Computed values

With PBEsol on r2SCAN+rVV10 geometries, we obtain for perovskite (SrZrO3)_8 containing 2 substitutional Sn at Zr positions (one quasi-random supercell, stress: none, space group: P21/m, pseudocubic axes: a ≤ b ≤ c) (remark: this method missed its lab check) an ion-clamped dielectric constant in the a direction of 4.54, an ion-clamped dielectric constant along b of 4.57 and a clamped-ion dielectric constant in the c direction of 4.57.
Calculations on a perovskite SrZrO3 supercell of 8 formula units with 2 Zr replaced by Ga and 1 O removed (lowest-total-energy arrangement found, relaxed lattice and positions, Amm2, c ≥ b ≥ a in pseudocubic axes) with PBEsol (remark: the same calculation in PBEsol on the r2SCAN+rVV10 structure missed its lab check; its symmetry isn't settled) yield an ion-clamped dielectric constant in the a direction of 4.58, an ion-clamped dielectric constant along b of 4.58 and a clamped-ion dielectric constant in the c direction of 4.46.
Calculations on anatase TiO2:Be,W (1 Be and 1 W at Ti sites, 16-formula-unit cell) (most stable arrangement identified, P1 cell fully relaxed at 0 GPa, ideal anatase axis convention with a ≤ b) with PBEsol on r2SCAN+rVV10 geometries (remark: this method missed its lab check) yield an ion-clamped dielectric constant in the a direction of 6.59, an ion-clamped dielectric constant along b of 6.47 and a clamped-ion dielectric constant in the c direction of 5.98.
Calculations on Ba-doped rock-salt SrO (8 Ba replacing Sr in 16 formula units) (one SQS supercell relaxed to zero stress, P1 symmetry, pseudocubic a ≤ b ≤ c) with PBEsol on r2SCAN+rVV10 geometries (remark: this method missed its lab check) yield an ion-clamped dielectric constant in the a direction of 4.10, an ion-clamped dielectric constant along b of 4.10 and a clamped-ion dielectric constant in the c direction of 4.10.
With PBEsol on r2SCAN+rVV10 geometries, we obtain for perovskite BaTiO3 with 1 K for Ba and 1 Ta for Ti in 8 formula units (one quasi-random cell, stress-free, space group Cm, pseudocubic axes a ≤ b ≤ c) (remark: this method missed its lab check) an ion-clamped dielectric constant in the a direction of 5.80, an ion-clamped dielectric constant along b of 5.80 and a clamped-ion dielectric constant in the c direction of 5.79.